At the r²SCAN level, CuSrNaC<sub>4</sub> (Cm, #8) shows a V/N of 16.9 Å^3/atom. According to r2SCAN+U, NiMn12Cl24F2 (P-3) has a ρ of 3.04 g/cm³. At the r²SCAN level, BeTiO3 (Fddd) shows a ρ of 3.78 g/cm³, a formation energy with respect to competing phases of 140 meV atom⁻¹ and a crystal binding energy relative to isolated atoms of 6.45 eV/atom. According to r²SCAN, WMn<sub>7</sub>O<sub>12</sub> (Im-3, #204) has a ρ of 6.24 g/cm³, a formation energy with respect to competing phases of 403 meV atom⁻¹, a crystal binding energy relative to isolated atoms of 4.98 eV/atom and a density of states at the Fermi energy of 0.16 per eV per atom. At the r²SCAN level, Cu<sub>3</sub>Si (Pm-3m, #221) shows a bulk modulus K of 164 GPa. At the HSE06 level, AgFrAt<sub>2</sub> (I-4m2, #119) shows a calculated direct gap E<sub>g</sub>^dir of 2.16 eV. According to r2SCANh, AlSr<sub>2</sub>SbO<sub>6</sub> (Fm-3m, #225) has a magnetic moment per atom of 0.00 μ_B/atom. At the r²SCAN level, Sc<sub>2</sub>Mg<sub>3</sub>Si<sub>3</sub>O<sub>12</sub> (I-42d, #122) shows a calculated direct gap E<sub>g</sub>^dir of 5.53 eV.